Relaxed structures from a DFT study of an adlayer of NH3 on Al-terminated Ni2Al3(10-11)

They can include metastable forms and reference structures, such as a clean host or a free molecule. Learned potentials proposed many of the starting structures, and made any amorphous part.

A slab (Al60H3NNi30), relaxed in rev-vdW-DF2 with the first 50 atoms held:
94
Lattice="11.7163 0 0 -5.5533 10.3166 0 0 0 25" pbc="T T F"
Al 5.361 1.13 6
Al 1.908 3.193 6
Al -1.546 5.256 6
Al 6.716 7.32 6
Al 3.262 9.383 6
Al 2.685 0.572 6.107
Al 8.154 1.882 6.054
Al -0.769 2.635 6.107
Al 4.7 3.946 6.054
Al 7.493 4.698 6.107
Al 1.246 6.009 6.054
Al 4.039 6.762 6.107
Al -2.208 8.072 6.054
Al 0.585 8.825 6.107
Al 6.055 10.136 6.054
Ni 9.837 0.777 7.418
Ni 6.383 2.841 7.418
Ni 2.929 4.904 7.418
Ni -0.524 6.967 7.418
Ni -3.978 9.031 7.418
Ni 7.162 0.221 7.528
Ni 3.708 2.284 7.528
Ni 0.254 4.348 7.528
Ni -3.2 6.411 7.528
Ni 5.063 8.474 7.528
Al 2.598 0.427 8.839
Al -0.856 2.49 8.839
Al 7.407 4.553 8.839
Al 3.953 6.617 8.839
Al 0.499 8.68 8.839
Al 5.391 1.179 8.892
Al 8.184 1.932 8.946
Al 1.937 3.243 8.892
Al 4.73 3.995 8.946
Al -1.517 5.306 8.892
Al 1.276 6.059 8.946
Al 6.746 7.369 8.892
Al -2.178 8.122 8.946
Al 3.292 9.433 8.892
Al 6.085 10.185 8.946
Ni 7.074 0.074 10.257
Ni 3.62 2.138 10.257
Ni 0.166 4.201 10.257
Ni -3.287 6.264 10.257
Ni 4.975 8.328 10.257
Ni 0.945 1.582 10.366
Ni 9.207 3.645 10.366
Ni 5.753 5.708 10.366
Ni 2.299 7.771 10.366
Ni -1.155 9.835 10.366
Al 8.099 1.803 11.645
Al 1.202 5.922 11.645
Al -2.263 7.99 11.637
Al 6.009 10.048 11.637
Al 2.617 0.458 11.727
Al -0.843 2.509 11.708
Al 4.643 3.85 11.675
Al 7.417 4.569 11.712
Al 3.962 6.633 11.711
Al 0.509 8.7 11.708
Al 5.425 1.219 11.76
Al 1.956 3.291 11.759
Al -1.492 5.349 11.767
Al 6.764 7.401 11.786
Al 3.318 9.475 11.767
Ni 0.834 1.388 13.19
Ni 9.109 3.461 13.188
Ni 5.644 5.526 13.184
Ni 2.184 7.598 13.187
Ni -1.272 9.645 13.189
Ni 9.878 0.87 13.271
Ni 6.408 2.94 13.289
Ni 3.005 4.973 13.287
Ni -0.462 7.047 13.27
Ni -3.934 9.105 13.275
Al 5.3 1.135 14.442
Al 7.968 1.623 14.417
Al 1.941 3.142 14.441
Al 1.106 5.722 14.417
Al -2.375 7.776 14.405
Al 5.872 9.846 14.405
Al 2.704 0.604 14.503
Al -0.707 2.704 14.461
Al 7.56 4.775 14.454
Al -1.532 5.227 14.47
Al 4.076 6.858 14.452
Al 6.698 7.287 14.505
Al 0.617 8.912 14.461
Al 3.229 9.382 14.47
Al 4.602 3.783 14.596
N 4.771 4.079 16.639
H 5.342 4.913 16.838
H 5.213 3.271 17.093
H 3.847 4.216 17.067

A slab (Al60H3NNi30), relaxed in rev-vdW-DF2 with the first 50 atoms held:
94
Lattice="11.7163 0 0 -5.5533 10.3166 0 0 0 25" pbc="T T F"
Al 5.361 1.13 6
Al 1.908 3.193 6
Al -1.546 5.256 6
Al 6.716 7.32 6
Al 3.262 9.383 6
Al 2.685 0.572 6.107
Al 8.154 1.882 6.054
Al -0.769 2.635 6.107
Al 4.7 3.946 6.054
Al 7.493 4.698 6.107
Al 1.246 6.009 6.054
Al 4.039 6.762 6.107
Al -2.208 8.072 6.054
Al 0.585 8.825 6.107
Al 6.055 10.136 6.054
Ni 9.837 0.777 7.418
Ni 6.383 2.841 7.418
Ni 2.929 4.904 7.418
Ni -0.524 6.967 7.418
Ni -3.978 9.031 7.418
Ni 7.162 0.221 7.528
Ni 3.708 2.284 7.528
Ni 0.254 4.348 7.528
Ni -3.2 6.411 7.528
Ni 5.063 8.474 7.528
Al 2.598 0.427 8.839
Al -0.856 2.49 8.839
Al 7.407 4.553 8.839
Al 3.953 6.617 8.839
Al 0.499 8.68 8.839
Al 5.391 1.179 8.892
Al 8.184 1.932 8.946
Al 1.937 3.243 8.892
Al 4.73 3.995 8.946
Al -1.517 5.306 8.892
Al 1.276 6.059 8.946
Al 6.746 7.369 8.892
Al -2.178 8.122 8.946
Al 3.292 9.433 8.892
Al 6.085 10.185 8.946
Ni 7.074 0.074 10.257
Ni 3.62 2.138 10.257
Ni 0.166 4.201 10.257
Ni -3.287 6.264 10.257
Ni 4.975 8.328 10.257
Ni 0.945 1.582 10.366
Ni 9.207 3.645 10.366
Ni 5.753 5.708 10.366
Ni 2.299 7.771 10.366
Ni -1.155 9.835 10.366
Al 8.099 1.802 11.645
Al 1.202 5.922 11.645
Al -2.263 7.99 11.637
Al 6.008 10.048 11.637
Al 2.617 0.458 11.727
Al -0.843 2.509 11.708
Al 4.643 3.85 11.675
Al 7.417 4.569 11.711
Al 3.962 6.633 11.711
Al 0.509 8.7 11.708
Al 5.425 1.219 11.76
Al 1.956 3.291 11.759
Al -1.492 5.349 11.767
Al 6.764 7.401 11.786
Al 3.318 9.475 11.767
Ni 0.834 1.388 13.189
Ni 9.109 3.461 13.187
Ni 5.644 5.526 13.184
Ni 2.184 7.598 13.187
Ni -1.273 9.645 13.189
Ni 9.878 0.869 13.27
Ni 6.408 2.94 13.288
Ni 3.005 4.973 13.287
Ni -0.462 7.046 13.271
Ni -3.934 9.105 13.275
Al 5.301 1.135 14.442
Al 7.969 1.623 14.417
Al 1.94 3.143 14.441
Al 1.107 5.723 14.418
Al -2.375 7.775 14.405
Al 5.873 9.847 14.404
Al 2.704 0.605 14.502
Al -0.708 2.703 14.461
Al 7.561 4.776 14.453
Al -1.531 5.226 14.47
Al 4.076 6.858 14.453
Al 6.697 7.288 14.505
Al 0.617 8.912 14.461
Al 3.229 9.382 14.47
Al 4.601 3.782 14.596
N 4.774 4.077 16.639
H 5.342 4.913 16.837
H 5.222 3.27 17.09
H 3.851 4.208 17.07

A slab (Al60H3NNi30), relaxed in rev-vdW-DF2 with the first 50 atoms held:
94
Lattice="11.7163 0 0 -5.5533 10.3166 0 0 0 25" pbc="T T F"
Al 5.361 1.13 6
Al 1.908 3.193 6
Al -1.546 5.256 6
Al 6.716 7.32 6
Al 3.262 9.383 6
Al 2.685 0.572 6.107
Al 8.154 1.882 6.054
Al -0.769 2.635 6.107
Al 4.7 3.946 6.054
Al 7.493 4.698 6.107
Al 1.246 6.009 6.054
Al 4.039 6.762 6.107
Al -2.208 8.072 6.054
Al 0.585 8.825 6.107
Al 6.055 10.136 6.054
Ni 9.837 0.777 7.418
Ni 6.383 2.841 7.418
Ni 2.929 4.904 7.418
Ni -0.524 6.967 7.418
Ni -3.978 9.031 7.418
Ni 7.162 0.221 7.528
Ni 3.708 2.284 7.528
Ni 0.254 4.348 7.528
Ni -3.2 6.411 7.528
Ni 5.063 8.474 7.528
Al 2.598 0.427 8.839
Al -0.856 2.49 8.839
Al 7.407 4.553 8.839
Al 3.953 6.617 8.839
Al 0.499 8.68 8.839
Al 5.391 1.179 8.892
Al 8.184 1.932 8.946
Al 1.937 3.243 8.892
Al 4.73 3.995 8.946
Al -1.517 5.306 8.892
Al 1.276 6.059 8.946
Al 6.746 7.369 8.892
Al -2.178 8.122 8.946
Al 3.292 9.433 8.892
Al 6.085 10.185 8.946
Ni 7.074 0.074 10.257
Ni 3.62 2.138 10.257
Ni 0.166 4.201 10.257
Ni -3.287 6.264 10.257
Ni 4.975 8.328 10.257
Ni 0.945 1.582 10.366
Ni 9.207 3.645 10.366
Ni 5.753 5.708 10.366
Ni 2.299 7.771 10.366
Ni -1.155 9.835 10.366
Al 8.102 1.794 11.63
Al 4.645 3.862 11.639
Al 1.199 5.92 11.639
Al -2.26 7.984 11.63
Al 2.609 0.448 11.719
Al -0.842 2.51 11.719
Al 7.417 4.571 11.7
Al 3.965 6.638 11.725
Al 0.51 8.697 11.7
Al 6.007 10.055 11.655
Al 5.411 1.215 11.778
Al 1.959 3.278 11.797
Al -1.495 5.341 11.777
Al 6.768 7.409 11.763
Al 3.315 9.471 11.763
Ni 6.438 2.92 13.249
Ni 9.084 3.452 13.176
Ni 5.652 5.531 13.177
Ni -0.481 7.053 13.249
Ni 2.191 7.598 13.177
Ni -1.266 9.635 13.175
Ni 9.877 0.845 13.253
Ni 0.851 1.425 13.252
Ni 2.966 4.965 13.293
Ni -3.938 9.098 13.253
Al 7.965 1.576 14.4
Al 4.573 3.697 14.407
Al 7.545 4.778 14.448
Al 1.087 5.778 14.407
Al -2.388 7.762 14.4
Al 0.63 8.91 14.448
Al 5.911 9.896 14.442
Al 2.722 0.572 14.479
Al 5.305 1.124 14.495
Al -0.786 2.669 14.479
Al -1.527 5.205 14.494
Al 4.053 6.784 14.495
Al 6.669 7.311 14.466
Al 3.277 9.338 14.466
Al 1.901 3.183 14.604
N 1.925 3.202 16.701
H 2.462 2.402 17.061
H 0.968 3.155 17.076
H 2.361 4.064 17.052

A slab (Al60H15N5Ni30), relaxed in rev-vdW-DF2 with the first 50 atoms held:
110
Lattice="11.7163 0 0 -5.5533 10.3166 0 0 0 25" pbc="T T F"
Al 5.361 1.13 6
Al 1.908 3.193 6
Al -1.546 5.256 6
Al 6.716 7.32 6
Al 3.262 9.383 6
Al 2.685 0.572 6.107
Al 8.154 1.882 6.054
Al -0.769 2.635 6.107
Al 4.7 3.946 6.054
Al 7.493 4.698 6.107
Al 1.246 6.009 6.054
Al 4.039 6.762 6.107
Al -2.208 8.072 6.054
Al 0.585 8.825 6.107
Al 6.055 10.136 6.054
Ni 9.837 0.777 7.418
Ni 6.383 2.841 7.418
Ni 2.929 4.904 7.418
Ni -0.524 6.967 7.418
Ni -3.978 9.031 7.418
Ni 7.162 0.221 7.528
Ni 3.708 2.284 7.528
Ni 0.254 4.348 7.528
Ni -3.2 6.411 7.528
Ni 5.063 8.474 7.528
Al 2.598 0.427 8.839
Al -0.856 2.49 8.839
Al 7.407 4.553 8.839
Al 3.953 6.617 8.839
Al 0.499 8.68 8.839
Al 5.391 1.179 8.892
Al 8.184 1.932 8.946
Al 1.937 3.243 8.892
Al 4.73 3.995 8.946
Al -1.517 5.306 8.892
Al 1.276 6.059 8.946
Al 6.746 7.369 8.892
Al -2.178 8.122 8.946
Al 3.292 9.433 8.892
Al 6.085 10.185 8.946
Ni 7.074 0.074 10.257
Ni 3.62 2.138 10.257
Ni 0.166 4.201 10.257
Ni -3.287 6.264 10.257
Ni 4.975 8.328 10.257
Ni 0.945 1.582 10.366
Ni 9.207 3.645 10.366
Ni 5.753 5.708 10.366
Ni 2.299 7.771 10.366
Ni -1.155 9.835 10.366
Al 2.611 0.446 11.708
Al 8.1 1.791 11.681
Al -0.844 2.513 11.71
Al 4.645 3.853 11.679
Al 7.422 4.575 11.71
Al 1.191 5.917 11.682
Al 3.964 6.636 11.708
Al -2.262 7.98 11.682
Al 0.513 8.704 11.716
Al 6 10.043 11.679
Al 5.421 1.231 11.752
Al 1.968 3.293 11.756
Al -1.487 5.356 11.755
Al 6.776 7.42 11.756
Al 3.323 9.483 11.752
Ni 0.846 1.419 13.141
Ni 5.657 5.544 13.141
Ni 2.2 7.605 13.149
Ni -1.254 9.669 13.149
Ni 9.108 3.478 13.15
Ni 9.897 0.879 13.294
Ni 6.445 2.941 13.294
Ni 2.992 5.005 13.298
Ni -0.465 7.066 13.298
Ni -3.919 9.133 13.298
Al 5.367 1.125 14.425
Al 1.901 3.195 14.434
Al -1.548 5.255 14.431
Al 6.721 7.316 14.434
Al 3.255 9.386 14.424
Al 2.745 0.682 14.456
Al -0.707 2.732 14.464
Al 7.549 4.8 14.464
Al 4.107 6.867 14.456
Al 0.643 8.921 14.476
Al 8.061 1.726 14.562
Al 4.609 3.787 14.553
Al 1.156 5.852 14.562
Al -2.303 7.918 14.562
Al 5.959 9.979 14.552
N 8.255 2.048 16.609
N 4.731 4.002 16.62
N 1.33 6.148 16.611
N -2.124 8.213 16.611
N 6.086 10.191 16.62
H 1.003 7.099 16.849
H 0.468 0.713 16.874
H 9.253 2.102 16.863
H 7.841 2.959 16.861
H 5.176 4.897 16.873
H 2.316 6.094 16.904
H -1.13 8.354 16.852
H -2.621 9.067 16.899
H 5.272 3.229 17.028
H 3.787 3.96 17.026
H 6.53 9.357 17.027
H 5.144 10.262 17.026
H 7.8 1.298 17.147
H 0.779 5.451 17.129
H -2.496 7.406 17.13

A slab (Al60H15N5Ni30), relaxed in rev-vdW-DF2 with the first 50 atoms held:
110
Lattice="11.7163 0 0 -5.5533 10.3166 0 0 0 25" pbc="T T F"
Al 5.361 1.13 6
Al 1.908 3.193 6
Al -1.546 5.256 6
Al 6.716 7.32 6
Al 3.262 9.383 6
Al 2.685 0.572 6.107
Al 8.154 1.882 6.054
Al -0.769 2.635 6.107
Al 4.7 3.946 6.054
Al 7.493 4.698 6.107
Al 1.246 6.009 6.054
Al 4.039 6.762 6.107
Al -2.208 8.072 6.054
Al 0.585 8.825 6.107
Al 6.055 10.136 6.054
Ni 9.837 0.777 7.418
Ni 6.383 2.841 7.418
Ni 2.929 4.904 7.418
Ni -0.524 6.967 7.418
Ni -3.978 9.031 7.418
Ni 7.162 0.221 7.528
Ni 3.708 2.284 7.528
Ni 0.254 4.348 7.528
Ni -3.2 6.411 7.528
Ni 5.063 8.474 7.528
Al 2.598 0.427 8.839
Al -0.856 2.49 8.839
Al 7.407 4.553 8.839
Al 3.953 6.617 8.839
Al 0.499 8.68 8.839
Al 5.391 1.179 8.892
Al 8.184 1.932 8.946
Al 1.937 3.243 8.892
Al 4.73 3.995 8.946
Al -1.517 5.306 8.892
Al 1.276 6.059 8.946
Al 6.746 7.369 8.892
Al -2.178 8.122 8.946
Al 3.292 9.433 8.892
Al 6.085 10.185 8.946
Ni 7.074 0.074 10.257
Ni 3.62 2.138 10.257
Ni 0.166 4.201 10.257
Ni -3.287 6.264 10.257
Ni 4.975 8.328 10.257
Ni 0.945 1.582 10.366
Ni 9.207 3.645 10.366
Ni 5.753 5.708 10.366
Ni 2.299 7.771 10.366
Ni -1.155 9.835 10.366
Al 2.613 0.448 11.71
Al 8.099 1.791 11.682
Al -0.845 2.51 11.708
Al 4.646 3.853 11.682
Al 7.421 4.577 11.716
Al 1.191 5.917 11.679
Al 3.965 6.636 11.708
Al -2.262 7.981 11.68
Al 0.511 8.703 11.71
Al 6 10.043 11.679
Al 5.421 1.229 11.755
Al 1.967 3.294 11.756
Al -1.486 5.357 11.752
Al 6.776 7.421 11.752
Al 3.323 9.483 11.756
Ni 0.848 1.417 13.141
Ni 9.109 3.479 13.15
Ni 5.654 5.542 13.149
Ni 2.201 7.609 13.141
Ni -1.254 9.668 13.15
Ni 9.9 0.878 13.298
Ni 6.443 2.939 13.298
Ni 2.989 5.006 13.298
Ni -0.465 7.069 13.294
Ni -3.917 9.131 13.294
Al 5.361 1.128 14.431
Al 1.913 3.188 14.434
Al -1.553 5.259 14.425
Al 6.723 7.314 14.424
Al 3.256 9.385 14.433
Al 2.741 0.673 14.463
Al -0.7 2.74 14.456
Al 7.551 4.795 14.476
Al 4.1 6.872 14.456
Al 0.648 8.922 14.464
Al 8.064 1.725 14.561
Al 4.606 3.791 14.562
Al 1.15 5.853 14.553
Al -2.301 7.917 14.561
Al 5.963 9.977 14.552
N 8.238 2.022 16.61
N 4.782 4.084 16.611
N 1.289 6.061 16.619
N -2.108 8.239 16.609
N 6.088 10.19 16.619
H 7.907 2.972 16.848
H 0.388 0.76 16.873
H 9.224 1.974 16.903
H 5.775 4.233 16.852
H 4.277 4.933 16.901
H 1.904 6.851 16.87
H -1.11 8.311 16.86
H -2.537 9.142 16.864
H 1.663 5.191 17.023
H 0.36 6.214 17.032
H 6.614 9.406 17.026
H 5.144 10.166 17.027
H 7.69 1.323 17.129
H 4.416 3.273 17.128
H -2.549 7.481 17.147

A slab (Al60H15N5Ni30), relaxed in rev-vdW-DF2 with the first 50 atoms held:
110
Lattice="11.7163 0 0 -5.5533 10.3166 0 0 0 25" pbc="T T F"
Al 5.361 1.13 6
Al 1.908 3.193 6
Al -1.546 5.256 6
Al 6.716 7.32 6
Al 3.262 9.383 6
Al 2.685 0.572 6.107
Al 8.154 1.882 6.054
Al -0.769 2.635 6.107
Al 4.7 3.946 6.054
Al 7.493 4.698 6.107
Al 1.246 6.009 6.054
Al 4.039 6.762 6.107
Al -2.208 8.072 6.054
Al 0.585 8.825 6.107
Al 6.055 10.136 6.054
Ni 9.837 0.777 7.418
Ni 6.383 2.841 7.418
Ni 2.929 4.904 7.418
Ni -0.524 6.967 7.418
Ni -3.978 9.031 7.418
Ni 7.162 0.221 7.528
Ni 3.708 2.284 7.528
Ni 0.254 4.348 7.528
Ni -3.2 6.411 7.528
Ni 5.063 8.474 7.528
Al 2.598 0.427 8.839
Al -0.856 2.49 8.839
Al 7.407 4.553 8.839
Al 3.953 6.617 8.839
Al 0.499 8.68 8.839
Al 5.391 1.179 8.892
Al 8.184 1.932 8.946
Al 1.937 3.243 8.892
Al 4.73 3.995 8.946
Al -1.517 5.306 8.892
Al 1.276 6.059 8.946
Al 6.746 7.369 8.892
Al -2.178 8.122 8.946
Al 3.292 9.433 8.892
Al 6.085 10.185 8.946
Ni 7.074 0.074 10.257
Ni 3.62 2.138 10.257
Ni 0.166 4.201 10.257
Ni -3.287 6.264 10.257
Ni 4.975 8.328 10.257
Ni 0.945 1.582 10.366
Ni 9.207 3.645 10.366
Ni 5.753 5.708 10.366
Ni 2.299 7.771 10.366
Ni -1.155 9.835 10.366
Al 6.005 10.057 11.636
Al 2.614 0.468 11.725
Al 8.098 1.796 11.672
Al -0.846 2.513 11.713
Al 1.981 3.304 11.725
Al 4.656 3.85 11.675
Al 7.434 4.574 11.729
Al 1.186 5.92 11.685
Al 3.962 6.629 11.694
Al 6.764 7.422 11.749
Al -2.255 7.979 11.668
Al 0.505 8.702 11.71
Al 5.427 1.223 11.75
Al -1.494 5.361 11.761
Al 3.325 9.473 11.768
Ni 5.666 5.533 13.149
Ni 0.823 1.421 13.154
Ni 9.124 3.444 13.206
Ni 2.196 7.608 13.153
Ni -1.286 9.666 13.16
Ni 9.875 0.872 13.275
Ni 6.428 2.938 13.29
Ni 3.001 5.016 13.27
Ni -0.453 7.069 13.302
Ni -3.898 9.1 13.257
Al 5.255 1.163 14.414
Al 1.931 3.208 14.374
Al -1.5 5.23 14.438
Al 4.123 6.882 14.42
Al 6.763 7.269 14.427
Al 0.635 8.975 14.446
Al 5.9 9.825 14.371
Al 2.655 0.646 14.508
Al 7.989 1.661 14.524
Al -0.718 2.655 14.531
Al 7.577 4.762 14.497
Al 3.244 9.376 14.472
Al 4.61 3.82 14.566
Al 1.166 5.838 14.575
Al -2.295 7.882 14.555
N 7.945 1.813 16.619
N -0.583 2.248 16.584
N 4.779 4.143 16.613
N 1.36 6.232 16.611
N -2.255 8.214 16.604
H 0.433 2.239 16.771
H 1.901 7.102 16.751
H 10.768 1.321 16.853
H 6.972 1.588 16.871
H 5.773 4.152 16.892
H 4.401 5.072 16.854
H -1.391 8.699 16.887
H -3.053 8.809 16.869
H 8.161 2.765 16.956
H 0.43 6.347 17.034
H 8.537 1.12 17.096
H 4.277 3.418 17.144
H 1.833 5.461 17.1
H -2.333 7.32 17.107
H -1.005 2.98 17.173

A slab (Al60H15N5Ni30), relaxed in rev-vdW-DF2 with the first 50 atoms held:
110
Lattice="11.7163 0 0 -5.5533 10.3166 0 0 0 25" pbc="T T F"
Al 5.361 1.13 6
Al 1.908 3.193 6
Al -1.546 5.256 6
Al 6.716 7.32 6
Al 3.262 9.383 6
Al 2.685 0.572 6.107
Al 8.154 1.882 6.054
Al -0.769 2.635 6.107
Al 4.7 3.946 6.054
Al 7.493 4.698 6.107
Al 1.246 6.009 6.054
Al 4.039 6.762 6.107
Al -2.208 8.072 6.054
Al 0.585 8.825 6.107
Al 6.055 10.136 6.054
Ni 9.837 0.777 7.418
Ni 6.383 2.841 7.418
Ni 2.929 4.904 7.418
Ni -0.524 6.967 7.418
Ni -3.978 9.031 7.418
Ni 7.162 0.221 7.528
Ni 3.708 2.284 7.528
Ni 0.254 4.348 7.528
Ni -3.2 6.411 7.528
Ni 5.063 8.474 7.528
Al 2.598 0.427 8.839
Al -0.856 2.49 8.839
Al 7.407 4.553 8.839
Al 3.953 6.617 8.839
Al 0.499 8.68 8.839
Al 5.391 1.179 8.892
Al 8.184 1.932 8.946
Al 1.937 3.243 8.892
Al 4.73 3.995 8.946
Al -1.517 5.306 8.892
Al 1.276 6.059 8.946
Al 6.746 7.369 8.892
Al -2.178 8.122 8.946
Al 3.292 9.433 8.892
Al 6.085 10.185 8.946
Ni 7.074 0.074 10.257
Ni 3.62 2.138 10.257
Ni 0.166 4.201 10.257
Ni -3.287 6.264 10.257
Ni 4.975 8.328 10.257
Ni 0.945 1.582 10.366
Ni 9.207 3.645 10.366
Ni 5.753 5.708 10.366
Ni 2.299 7.771 10.366
Ni -1.155 9.835 10.366
Al -2.258 7.994 11.636
Al 2.608 0.45 11.713
Al 5.435 1.241 11.725
Al 8.11 1.787 11.675
Al -0.828 2.511 11.729
Al 4.64 3.857 11.686
Al 7.416 4.566 11.694
Al -1.499 5.358 11.749
Al 1.199 5.915 11.668
Al 3.959 6.639 11.71
Al 0.515 8.721 11.725
Al 5.998 10.049 11.672
Al 1.959 3.297 11.761
Al 6.779 7.41 11.768
Al 3.328 9.477 11.75
Ni 9.12 3.469 13.149
Ni 0.862 1.381 13.207
Ni 5.65 5.545 13.153
Ni 2.168 7.603 13.16
Ni -1.277 9.675 13.153
Ni 9.881 0.875 13.29
Ni 6.455 2.953 13.27
Ni 3.001 5.006 13.302
Ni -0.444 7.037 13.256
Ni -3.941 9.125 13.275
Al 5.385 1.145 14.374
Al 1.955 3.166 14.439
Al 7.578 4.819 14.42
Al -1.5 5.205 14.427
Al 4.089 6.911 14.446
Al -2.362 7.761 14.371
Al 3.156 9.416 14.415
Al 2.735 0.591 14.532
Al -0.684 2.699 14.496
Al 6.698 7.313 14.472
Al 0.555 8.899 14.508
Al 5.889 9.914 14.525
Al 8.064 1.757 14.566
Al 4.619 3.776 14.576
Al 1.158 5.818 14.555
N 2.872 0.179 16.584
N 8.232 2.081 16.613
N 4.822 4.17 16.611
N 1.196 6.152 16.604
N 5.845 10.07 16.62
H 3.888 0.165 16.77
H 5.407 5.011 16.751
H 9.226 2.102 16.889
H 7.843 3.005 16.855
H 2.055 6.647 16.886
H 0.392 6.737 16.869
H -3.052 9.57 16.851
H 4.871 9.848 16.871
H -0.099 0.705 16.954
H 3.898 4.336 17.031
H 7.74 1.35 17.144
H 5.251 3.377 17.105
H 1.129 5.257 17.107
H 6.435 9.376 17.098
H 2.454 0.911 17.175

A slab (Al60H21N7Ni30), relaxed in rev-vdW-DF2 with the first 50 atoms held:
118
Lattice="11.7163 0 0 -5.5533 10.3166 0 0 0 25" pbc="T T F"
Al 5.361 1.13 6
Al 1.908 3.193 6
Al -1.546 5.256 6
Al 6.716 7.32 6
Al 3.262 9.383 6
Al 2.685 0.572 6.107
Al 8.154 1.882 6.054
Al -0.769 2.635 6.107
Al 4.7 3.946 6.054
Al 7.493 4.698 6.107
Al 1.246 6.009 6.054
Al 4.039 6.762 6.107
Al -2.208 8.072 6.054
Al 0.585 8.825 6.107
Al 6.055 10.136 6.054
Ni 9.837 0.777 7.418
Ni 6.383 2.841 7.418
Ni 2.929 4.904 7.418
Ni -0.524 6.967 7.418
Ni -3.978 9.031 7.418
Ni 7.162 0.221 7.528
Ni 3.708 2.284 7.528
Ni 0.254 4.348 7.528
Ni -3.2 6.411 7.528
Ni 5.063 8.474 7.528
Al 2.598 0.427 8.839
Al -0.856 2.49 8.839
Al 7.407 4.553 8.839
Al 3.953 6.617 8.839
Al 0.499 8.68 8.839
Al 5.391 1.179 8.892
Al 8.184 1.932 8.946
Al 1.937 3.243 8.892
Al 4.73 3.995 8.946
Al -1.517 5.306 8.892
Al 1.276 6.059 8.946
Al 6.746 7.369 8.892
Al -2.178 8.122 8.946
Al 3.292 9.433 8.892
Al 6.085 10.185 8.946
Ni 7.074 0.074 10.257
Ni 3.62 2.138 10.257
Ni 0.166 4.201 10.257
Ni -3.287 6.264 10.257
Ni 4.975 8.328 10.257
Ni 0.945 1.582 10.366
Ni 9.207 3.645 10.366
Ni 5.753 5.708 10.366
Ni 2.299 7.771 10.366
Ni -1.155 9.835 10.366
Al 2.61 0.461 11.716
Al 5.432 1.236 11.72
Al 8.096 1.804 11.656
Al -0.832 2.516 11.717
Al 1.978 3.311 11.729
Al 4.654 3.859 11.677
Al 7.433 4.596 11.743
Al -1.485 5.369 11.72
Al 1.193 5.927 11.678
Al 3.961 6.63 11.702
Al 6.778 7.434 11.719
Al -2.249 7.984 11.656
Al 0.524 8.722 11.742
Al 3.332 9.491 11.723
Al 6.008 10.059 11.653
Ni 9.874 0.885 13.239
Ni 0.83 1.39 13.223
Ni 9.111 3.439 13.181
Ni 5.641 5.53 13.197
Ni 2.197 7.587 13.2
Ni -3.901 9.115 13.239
Ni -1.29 9.654 13.179
Ni 6.436 2.942 13.266
Ni 2.999 5.02 13.278
Ni -0.459 7.062 13.266
Al 5.32 1.132 14.357
Al 1.92 3.215 14.383
Al -1.526 5.222 14.357
Al 6.783 7.281 14.369
Al 3.199 9.421 14.376
Al 5.85 9.791 14.407
Al 2.69 0.615 14.523
Al 8.006 1.69 14.518
Al -0.734 2.66 14.523
Al 7.564 4.752 14.528
Al 4.094 6.849 14.485
Al -2.305 7.852 14.517
Al 0.6 8.916 14.523
Al 4.581 3.74 14.554
Al 1.121 5.806 14.554
N 2.52 0.523 16.605
N 7.942 1.696 16.618
N -0.738 2.472 16.605
N 4.851 3.854 16.635
N 1.103 6.109 16.633
N 4.199 6.971 16.613
N -2.272 7.8 16.618
H 7.04 1.238 16.825
H -2.249 6.788 16.825
H 5.209 6.983 16.832
H 3.85 7.918 16.837
H 2.36 1.502 16.898
H 0.2 2.795 16.899
H 5.105 2.898 16.923
H 5.629 4.481 16.907
H 0.137 5.907 16.927
H 1.316 7.087 16.898
H -3.827 10.272 16.948
H 10.854 1.505 16.95
H 7.948 2.638 17.042
H -1.446 8.25 17.043
H 3.398 0.218 17.054
H 8.665 1.108 17.056
H -1.424 3.101 17.051
H -3.133 8.158 17.055
H 3.991 4.093 17.155
H 1.707 5.45 17.151
H 3.74 6.301 17.248
